With DFT-PBEsol, we obtain for the (101) face of BiLaOSe2 (P4/nmm, no. 129) (film thickness 7.9 Å) a surface formation energy of 0.64 J m⁻².
Calculations on the (010) face of MoW (Cmmm, no. 65) (film thickness 6.7 Å) with PET-OMat-S (machine-learned potential) yield a surface formation energy of 3.04 J m⁻².
Calculations on the (010) face of thenardite (sodium sulfate) (Fddd, no. 70) (film thickness 7.3 Å) with MACE-MPA-0 (machine-learned potential) yield a surface formation energy of 0.50 J m⁻².
In the lab, GaP (F-43m) shows a surface energy of 2 J/m² (single crystal, (111) face, indentation bend fracture). Calculations on the (10-10) face of 2H-gallium phosphide (film thickness 10.0 Å) with DFT-PBE (remark: doubtful: it includes the strain energy of another functional's geometry) yield a surface formation energy of 0.63 J m⁻².